Calculated properties

Q: What does HSE06 give for tetragonal BIr$_{2}$LaZn$_{2}$ [P4/mmm, tetragonal]?
A: The density of states within about 0.4 eV of the Fermi level is 0.229 states/eV per atom.

Task: estimate the r²SCAN+SOC result for a neutral Ba vacancy (next to 1 Ag and 2 Rh) in Ba8Rh3Ag [R-3m] (24-atom cell).
Answer: density of states within about 0.4 eV of the Fermi level 0.658 states/eV per atom